Q: What does r2SCAN+SOC give for a PtCuAl(110) slab (#216) (6.1 Å thick film)?
A: The work function φ is 4.6 eV.

Task: estimate the DFT (LDA) result for a ZrTiCoPd(110) slab (#99) (4.2 Å thick film).
Answer: work function φ 3.5 eV

Q: What does vdW-DF-C09 give for a (110)-oriented film of RuB2 (ca. 7 Å thick, outermost boron exchanged for phosphorus)?
A: The work function φ is 5.1 eV.

Task: estimate the r2SCAN+SOC result for a Pd5Au4Bi(110) slab (#123) (9.5 Å thick film).
Answer: work function φ 4.9 eV

Q: What does DFT (r2SCAN) give for the (11-20) surface of Ba2Pd6GaAl (R-3) (6.6 Å film)?
A: The work function φ is 3.7 eV.

Q: What does rev-vdW-DF2 give for a Rh(0001) slab (#166) (6.5 Å thick film)?
A: The work function φ is 5.4 eV.
In the lab, Rh (Fm-3m) shows a work function of 4.98 eV (thermionic emission).

Task: estimate the DFT (LDA) result for the (11-20) surface of Hf2ZnN (R-3m) (8.0 Å film).
Answer: work function φ 3.1 eV

Q: What does vdW-DF2 give for a FePt4Pd(110) slab (#123) (3.9 Å thick film)?
A: The work function φ is 5.4 eV.

Task: estimate the DFT (r2SCAN) result for an isolated sheet of NbSn2S4Se2 (#12) (1 ML).
Answer: work function φ 5.6 eV

Task: estimate the HSEsol result for a Zr4NiGe(100) slab (#97) (13.0 Å thick film).
Answer: work function φ 3.0 eV

Task: estimate the optB88-vdW result for a (010)-oriented film of AgF2 (ca. 11 Å thick, outermost fluorine exchanged for iodine).
Answer: work function φ 5.2 eV

Task: estimate the HISS result for a (100) film of HfZrTa2Si2 (about 8 Å thick, with Mo for the outermost Ta) (remark: doubtful).
Answer: work function φ 4.2 eV

Q: What does DFT (r2SCAN) give for a (100) film of IrNi4 (about 8 Å thick ({310} on the underlying cubic axes), with Pt for the outermost Ni) (remark: doubtful)?
A: The work function φ is 5.1 eV.

Q: What does r2SCAN+D3(BJ)-ATM give for a TiAu2(101) slab (#139) (12.7 Å thick film)?
A: The work function φ is 4.9 eV.

Task: estimate the BEEF-vdW result for the (001) surface of YCu4 (I4/mmm) (4.4 Å film).
Answer: work function φ 3.5 eV

Task: estimate the rev-vdW-DF2 result for a β-Nb2C(10-10) slab (6.2 Å thick film).
Answer: work function φ 3.9 eV